## tetragonal YbPd2Pt (No. 123)
rVV10+SOC results
volume: 17.7 Å³ per atom

## monoclinic TaPd5 (No. 12)
HISS results
volume: 15.0 Å³ per atom

## orthorhombic NbVC2 (No. 47), (3+3) SL
HISS results
volume: 9.8 Å³ per atom

## tetragonal VCrPt2 (No. 123), (2+2) SL
MACE-MPA-0 (machine-learned potential) results
volume: 14.3 Å³ per atom